Computed values

With HSE06, we obtain for the (100) face of Bi2CoLa4 [I4/mmm] (12.4 Å thick film) (remark: doubtful: it includes the strain energy of another functional's geometry) a surface energy of 0.71 J/m².
With PBEsol, we obtain for the (100) face of Pd2La2Ge [P4/mbm] (11.3 Å thick film) a surface energy of 1.14 J/m².
Calculations on the (100) face of ordered In0.4Ga0.6As0.8Sb0.2 [I-4m2] (4.2 Å thick film) with PET-MAD-S 1.6+D3(BJ) (machine-learned potential) yield a surface energy of 0.59 J/m².
Calculations on the (001) face of InRbPo [Cmcm] (11.0 Å thick film) with PET-MAD-S 1.6 (machine-learned potential) yield a surface energy of 0.36 J/m².
Calculations on the (110) face of PdPtSc2 [Fm-3m] (11.5 Å thick film) with HSE06 (remark: doubtful: it includes the strain energy of another functional's geometry) yield a surface energy of 1.27 J/m².
With PBEsol, we obtain for the (11-20) face of Pd3Mo [R-3m] (4.1 Å thick film) a surface energy of 2.17 J/m².
Calculations on the (100) face of PtLa3Te2 [I4/mmm] (4.5 Å thick film) with PET-OMat-S (machine-learned potential) yield a surface energy of 0.67 J/m².
Calculations on the (100) face of CoCeGe3 [I4mm] (4.3 Å thick film) with r²SCAN yield a surface energy of 1.15 J/m².
With SevenNet-l3i5 (machine-learned potential), we obtain for the (010) surface of Sr2SiO4 [P21/m] (14.2 Å film) a surface energy of 0.59 J/m².
Calculations on the (110) surface of ScNi2Zn [P4/mmm] (11.0 Å film) with MACE-MPA-0 (machine-learned potential) yield a surface energy of 1.20 J/m².
With HSE06, we obtain for the (100) face of AlPd2LaMg [P4/nmm] (8.5 Å thick film) (remark: doubtful: it includes the strain energy of another functional's geometry) a surface energy of 1.05 J/m².
With r²SCAN, we obtain for the (001) face of RhU2C2 [I4/mmm] (6.2 Å thick film) (remark: doubtful: the cell isn't fully relaxed) a surface energy of 2.06 J/m².
With r²SCAN+SOC, we obtain for the (10-10) face of Al3CuY3Si2 [P-62m] (11.9 Å thick film) a surface energy of 1.25 J/m².
With MACE-MPA-0 (machine-learned potential), we obtain for the (110) surface of Ti3Co2Al [P4/mmm] (4.0 Å film) a surface energy of 1.68 J/m².
With PET-OMat-S+D3(BJ) (machine-learned potential), we obtain for the (11-20) face of CuKTe [P6_3/mmc] (6.6 Å thick film) a surface energy of 0.54 J/m².
With SevenNet-0 (machine-learned potential), we obtain for the (100) face of BiSO3F [P2_1/m] (9.1 Å thick film) a surface energy of 0.21 J/m².
Calculations on the (101) face of ordered Sc0.5Al0.5N [P4/nmm] (11.5 Å thick film) with optB88-vdW (remark: doubtful: it includes the strain energy of another functional's geometry) yield a surface energy of 2.92 J/m².
With r²SCAN+rVV10, we obtain for the (100) face of IrFe7 [I4/mmm] (10.1 Å thick film) (remark: doubtful: it includes the strain energy of another functional's geometry) a surface energy of 2.85 J/m².
With vdW-DF-C09, we obtain for the (100) surface of FeRh2Pt [I-4m2] (3.8 Å film) (remark: doubtful: it includes the strain energy of another functional's geometry) a surface energy of 2.92 J/m².
With PBEsol, we obtain for the (010) face of Ga2SeTe2 [Cc] (7.0 Å thick film) a surface energy of 0.48 J/m².
With r²SCAN, we obtain for the (110) face of AlWNbTi [F-43m] (4.5 Å thick film) a surface energy of 2.31 J/m².
With r²SCAN, we obtain for the (100) face of W4Ta [I4/m] (10.7 Å thick film) a surface energy of 3.86 J/m².
With HSE06, we obtain for the (010) face of Ni2PtFe4Mn [Cm] (4.1 Å thick film) (remark: doubtful: it includes the strain energy of another functional's geometry) a surface energy of 1.75 J/m².
Calculations on the (010) face of Sn2SrTe3 [C2/m] (13.7 Å thick film) with HISS (remark: doubtful: it includes the strain energy of another functional's geometry) yield a surface energy of 0.41 J/m².